(110) surface of molybdenum, initially bare, with 7.2 bromine atoms added per square nanometer, recoil ejection of MoBr2 from the surface, MoBr2 kicked as a unit along the outward surface normal, shared ligands included, bound by 10 Mo-Mo and 4 Br-Mo bonds, Mo 2.08 Å below the topmost atom, 0.84 nm² supercell, T = 0 K, one 9.642 eV recoil trajectory by r2SCAN molecular dynamics -> local moment μ(MoBr2) (within atomic spheres, t = 21.74 fs) 0.00 Bohr magnetons, local moment μ(MoBr2) (within atomic spheres, t = 43.38 fs) 0.00 Bohr magnetons, local moment μ(MoBr2) (within atomic spheres, t = 67.98 fs) 2.44 Bohr magnetons, local moment μ(MoBr2) (within atomic spheres, t = 95.99 fs) 2.90 Bohr magnetons, local moment μ(MoBr2) (within atomic spheres, t = 130.53 fs) 3.13 Bohr magnetons, local moment μ(MoBr2) (within atomic spheres, t = 178.53 fs) 3.32 Bohr magnetons